Simulation summary

DFT (r2SCAN) run on YNiC₂ (Amm2) finished: magnetic moment = 0.00 μB/atom